Calculated properties

1. 4H-SiC [#186], Cu substituting for Si, 4H polytype, charge +1, spin 1, on the hexagonal site of Si, about C1 symmetry, nucleus: C with 3 Si at 1.87 Å and 1 Cu at 2.02 Å, with the most spin, mean of 2 alike: DD-PBE0 on HSE06 geometries isotropic ¹³C hyperfine coupling a 24.3 MHz, axial ¹³C hyperfine coupling b (A∥ = a + 2b) 17.6 MHz, net spin on the atom (in its Voronoi cell) 0.387 electrons
2. C [Fd-3m], Cu on C's site, charge -1, spin 1, about C2v symmetry, nucleus: C with 4 C at 1.53 to 1.55 Å, 3.93 Å from the atom with the most spin, mean of 2 alike: HSE06 isotropic ¹³C hyperfine coupling a 13.5 MHz, axial ¹³C hyperfine coupling b (A∥ = a + 2b) 1.87 MHz, net spin on the atom (in its Voronoi cell) 0.028 electrons, net s spin on the atom (in its PAW sphere) 0.004 electrons, net p spin on the atom (in its PAW sphere) 0.017 electrons
3. β-Si3N4 [#176], B–C complex (B_{Si}–C_{N}), charge -1, spin 1/2, on the N site with 3 Si at a mean 1.73 Å, about Cs symmetry, nucleus: C with 1 B at 1.64 Å and 2 Si at 1.82 Å, part of the defect and with the most spin: r2SCAN on HSE06 geometries (remark: in a test radical the isotropic part was over 25% off the all-electron value) isotropic ¹³C hyperfine coupling a 118 MHz, axial ¹³C hyperfine coupling b (A∥ = a + 2b) 68.1 MHz
4. alpha-quartz SiO2 [P3221], C on Si's site, charge -1, spin 1/2, about C1 symmetry, nucleus: C with 3 O at 1.33 to 1.36 Å, part of the defect and with the most spin: HSE06 (remark: this charge is never the stable one) isotropic ¹³C hyperfine coupling a 425 MHz, axial ¹³C hyperfine coupling b (A∥ = a + 2b) 72.3 MHz, net spin on the atom (in its Voronoi cell) 0.667 electrons, net s spin on the atom (in its PAW sphere) 0.066 electrons, net p spin on the atom (in its PAW sphere) 0.354 electrons